[r2SCAN] RhCo (R-3m, rhombohedral), (10-11) face, d_slab = 4.5 Å: density of states within about 0.2 eV of the Fermi level = 1.009 states/eV per atom, spin polarisation near the Fermi level = -23.69 %, largest spin moment on one atom = 2.135 μB
[r2SCAN] Zr3WRu2Si3 (Amm2), (010) surface, 17.7 Å film: density of states within about 0.2 eV of the Fermi level = 0.475 states/eV per atom